With DFT-r2SCAN, we obtain for the neutral As self-interstitial (As$_{i}$) in orthorhombic InGaAsSb (Pmm2, #25) (24-atom supercell, referenced to the pure elements) a formation energy of 2.68 eV.
With DFT-r2SCAN, we obtain for a neutral interstitial Ar atom (Ar$_{i}$) in monoclinic Ba$_{2}$CuSi$_{2}$O$_{7}$ (24-atom host supercell) a largest displacement magnitude among host-lattice atoms of 0.899 angstrom.
With DFT-PBEsol, we obtain for orthorhombic W$_{2}$BC$_{2}$ (Imm2, #44) an electronic DOS in a window of about ±0.4 eV centered on the Fermi energy of 0.413 states/eV per atom.
Calculations on orthorhombic Rb$_{3}$KNa$_{2}$Li$_{2}$Te$_{4}$ (Fmm2, #42) with DFT-HSE06 yield a volume per atom of 34.7 Å3/atom.